Calculated properties

| formula | symmetry | functional | remark | result |
|---|---|---|---|---|
| Sm₂MnIr₂ | C2/m, #12 | DFT-PBEsol | - | mean atomic volume 20.1 A^3/atom |
| NbSn₂Se₆ | C2/m, #12 | MACE-MPA-0 (machine-learned potential) | doubtful: it includes the strain energy of another functional's geometry | formation energy -0.46 eV per atom |